{"formula": "gaseous CoCp(CO)(py)", "case": "name: carbonyl(cyclopentadienyl)(pyridine)cobalt", "xc": "G0W0@ωB97X-D3(BJ)//ωB97X-D3(BJ)", "remark": "not checked against measurements; a ground state's spin is unsure", "negative of the energy of occupied level 37 relative to vacuum, counted from the highest, degenerate levels grouped [eV]": 21.2, "negative of the energy of occupied level 38 relative to vacuum, counted from the highest, degenerate levels grouped [eV]": 21.6, "negative of the energy of occupied level 39 relative to vacuum, counted from the highest, degenerate levels grouped [eV]": 24.8, "negative of the energy of occupied level 40 relative to vacuum, counted from the highest, degenerate levels grouped [eV]": 25.9, "negative of the energy of occupied level 41 relative to vacuum, counted from the highest, degenerate levels grouped [eV]": 26.1, "negative of the energy of occupied level 42 relative to vacuum, counted from the highest, degenerate levels grouped [eV]": 29.8}